First-principles data

Formula	Space group	Case	Method	Remark	Result
an adlayer of CN on Si-terminated IrSi(011) (axes b < a < c)	-	1.57 nm² cell	rev-vdW-DF2	the surface itself rearranges	surface work function at 7.6 adsorbates/nm² 7.31 eV; mean Bader charge per adsorbate at 7.6 per nm² -0.81 e; surface work function at 8.3 adsorbates/nm² 7.57 eV; mean Bader charge per adsorbate at 8.3 per nm² -0.77 e; surface work function at 11.4 adsorbates/nm² 9.08 eV; mean Bader charge per adsorbate at 11.4 per nm² -0.60 e
H-passivated Ge(110)	-	reaction SiHCl3(g) + H* → SiHCl2* + HCl(g) (exchange with a surface group; the two bonds swap partners) at a surface Ge atom, in-plane supercell area 1.36 nm²	transition-state theory on HSE06-D3(BJ)//r²SCAN+rVV10	not checked against measurements	log₁₀ of the rate of crossing the barrier from the gas, per free site, in s⁻¹, at p = 1 Torr and T = 300 °C -14.0; log₁₀ of the rate of crossing the barrier from the gas, per free site, in s⁻¹, at p = 1 Torr and T = 400 °C -11.6; log₁₀ of the rate of crossing the barrier from the gas, per free site, in s⁻¹, at p = 1 Torr and T = 500 °C -9.8; common logarithm of the rate constant in s⁻¹ for the adsorbed reactant to cross the barrier at 300 °C -6.0; common logarithm of the rate constant in s⁻¹ for the adsorbed reactant to cross the barrier at 400 °C -3.2; common logarithm of the rate constant in s⁻¹ for the adsorbed reactant to cross the barrier at 500 °C -1.1
theta-CuAl₂	#140	-	rev-vdW-DF2	-	ΔH_f(298 K), harmonic approximation -0.166 eV atom⁻¹
amorphous InGaZnO4 (cooled at 3 K/ps)	-	O atom (bonded to 1 In, 2 Ga and 1 Zn at 1.89 to 2.23 Å), defect-free, quenched sample 3	r²SCAN	such values missed their lab check; a learned potential made the glass	C_Q(¹⁷O) -2.88 MHz; electric field gradient asymmetry parameter 0.75
bare, unpassivated (110) RuAl	-	F atom (in C2H6FSi; bonded to Si, and to Ru of the surface) of reacted SiMe3F (split into C2H6FSi (on Ru) and CH3 (on Ru)), adsorption density 1.00 nm⁻²	PBEsol ΔSCF on r²SCAN+rVV10 geometries	not checked against measurements; other products may be lower	core-level F 1s binding-energy shift (relative to F bonded to Si in gaseous SiMe3F, after adding the adsorbate-free surface's work function) -1.91 eV
In-Ga-O in the amorphous phase (In:Ga at. ratio 3:1)	-	O atom (bonded to 3 In; 1.68 Å from the defect) at an O vacancy holding two H (charge +2; as one H on metal and a hydroxyl; the missing O was bonded to 1 In and 2 Ga; nearest metals In at 1.8 Å, Ga at 1.8 Å, Ga at 2.7 Å, Ga at 2.9 Å and Ga at 3.5 Å)	LAK on r²SCAN geometries	such values missed their lab check; a learned potential made the glass	C_Q(¹⁷O) 4.36 MHz
polar orthorhombic HfO₂ (space group Pca2_1) with 12.5% of the cations replaced by In and 12.5% by Ta	-	fully relaxed, single Hf₂₄In₄Ta₄O₆₄ SQS	r²SCAN+rVV10	not checked against measurements	average high-frequency dielectric constant ε_∞ 4.83
β-Si₃N₄	#176	substitutional iron on the silicon site, charge -1, spin 5/2, about Cs symmetry, nucleus: Si with 4 N at 1.68 to 1.75 Å, 3.01 Å from the atom with the most spin, mean of 3 alike	r²SCAN on HSE06 geometries	-	Voronoi spin population of the atom 0.016 electrons
isolated Re atom on suspended pristine bilayer SiO₂ (hexagonal)	-	-	rev-vdW-DF2 on r²SCAN+rVV10 geometries	the same calculation in r2SCAN+rVV10 missed its lab check; a second code binds it more weakly	E_b at the lowest-energy site, relative to the free atom (positive = bound) 0.13 eV; transition-state energy for penetration relative to the free atom 1.33 eV
interstitial O₂ molecule in a-InGaO with In:Ga = 1:2	-	-	HSE	a learned potential made the glass; not checked against measurements, and a related check on crystals missed	standard deviation over sites beside voids of the effective correlation energy U 0.33 eV
Pca2_1 Hf₀.₅Zr₀.₅O₂ (111) slab in vacuum (3 cation layers)	-	polar axis c, Hf and Zr in alternate planes, in-plane lattice relaxed, with areas as cut, bare	LDA on r²SCAN+rVV10 geometries	not checked against measurements	bulk energy difference ΔE, parent phase minus monoclinic (P21/c) phase 43.3 meV per cation; vacuum level difference between the polar faces (positive minus negative) -1.11 eV
layered hexagonal (held flat) Al0.67Sc0.33N with B on 12.5% of the cation sites	-	stress-free, one quasi-random Al26Sc16B6N48 cell	GGA-PBEsol	not checked against measurements	lattice parameter a 3.367 Å; lattice constant c 4.408 Å
polar orthorhombic ZrO₂ (space group 29) with a cation-site Ge fraction of 3.12%	-	fully relaxed (zero stress), one Zr₃₁GeO₆₄ SQS realization, single ferroelectric domain, Voigt axes 1 ∥ long lattice vector and 3 ∥ P counted from fluorite	DFT-LDA	not checked against measurements	piezoelectric coefficient e33 -1.83 C/m2; piezoelectric coefficient e31 -1.43 C/m2; piezoelectric coefficient e32 -1.82 C/m2; piezoelectric coefficient e15 -0.21 C/m2; piezoelectric coefficient e24 0.86 C/m2
gaseous TeEt2⁺	-	doublet, cation of: diethyltellurium	ωB97X-D3(BJ)	-	net atomic charge of tellurium in the Hirshfeld scheme 0.64 e; net charge on each ethyl moiety from Hirshfeld population analysis 0.18 e; Te Hirshfeld spin population 0.89; Hirshfeld spin population on each ethyl ligand 0.05
an isolated pair of neutral Li and Ag atoms	-	lowest electronic state found, relative to the separate atoms	scalar-relativistic LDA	not checked against measurements	two-body interaction energy at 0.1 Å separation 9483.7 eV; two-body interaction energy at 0.125 Å separation 6531.1 eV; two-body interaction energy at 0.15 Å separation 4737.1 eV; two-body interaction energy at 0.2 Å separation 2796.4 eV; two-body interaction energy at 0.25 Å separation 1809.9 eV; two-body interaction energy at 0.3 Å separation 1213.0 eV
solid Al2(C7H10NO)2(Me)4 (C7H10NO has SMILES [O-]N=C1CC2CCC1C2)	-	molecular crystal, space group C2/c, 2 formula units per primitive cell	rev-vdW-DF2	-	mean bond length ⟨d(Al–O)⟩ 1.824 Å; mean bond length ⟨d(Al–N)⟩ 1.978 Å; mean bond length ⟨d(Al–C)⟩ 1.981 Å; shortest intermolecular H···H distance 2.08 Å; smallest intermolecular O–H separation 2.48 Å; smallest intermolecular C–H separation 2.82 Å